Computed values

AM05 run on monoclinic yttrium scandium indium nitride Y₃Sc₂InN₆ (C2, no. 5), Sr_Y (site 1 of 3), 1 out of 9 finished: calculated largest spacing between adjacent energy levels near the Fermi level = 0.699 eV, calculated energy gap between occupied and unoccupied states = 0.000 eV
HSE06+D3(BJ) run on monoclinic IPoSb (C2/m, no. 12), Sn_Sb, 1 out of 12 finished: calculated largest spacing between adjacent energy levels near the Fermi level = 0.297 eV, calculated energy gap between occupied and unoccupied states = 0.000 eV